[PET-MAD, in a cluster expansion on structures that the potential relaxed and DFT didn't] CdMg2F6 in R-3, pair: Cd Mg (remark: not scaled to DFT): degree of antisite disorder at T = 1000 K from an ML-potential cluster expansion rescaled to DFT = 66.7 %, DFT-scaled ordering energy (ML potential cluster expansion) = 1 meV atom⁻¹